When Mg2SnSiAs4 [I-4] is calculated with GLLB-SC, the electron band mass is 0.15 m_0.
We ran DFT (r2SCAN) on GaAlPSb [Cm] and found that its electron band mass is 0.23 m_0.
We ran DFT (r2SCAN) on K2NaLiAg4I8 [P222] and found that its electron band mass is 0.50 m_0.
We ran DFT (LDA) on MgZnGa4Se6Te2 [C2] and found that its electron band mass is 0.13 m_0.
We ran rVV10 on titanium trisulphide [Cmcm] (remark: doubtful: the gap is so narrow that the bands may be inverted) and found that its electron band mass is 0.89 m_0.
We ran rev-vdW-DF2 on a sheet of Sn2PtS6 [C2/m] (1 monolayer) and found that its electron band mass is 0.76 m_0.
When Cs2Rb2ZnBi2 [R-3m] is calculated with hybrid DFT (HSE06), the electron band mass is 0.23 m_0.
When a sheet of CaSn2S5 [Pmmn] (1 layer) is calculated with N12, the electron band mass is 0.34 m_0.
We ran DFT (PBEsol) on LiCu2TaSe3S [Cm] and found that its electron band mass is 0.96 m_0.
When MgHg2Se2S [P1] is calculated with hybrid DFT (HSE06), the electron band mass is 0.09 m_0.
When InSbO3 [R3m] is calculated with DFT (PBEsol), the electron band mass is 0.44 m_0.
We ran r2SCAN+D3(BJ) on ordered Mg0.2Zn0.8O [Immm] and found that its electron band mass is 0.25 m_0.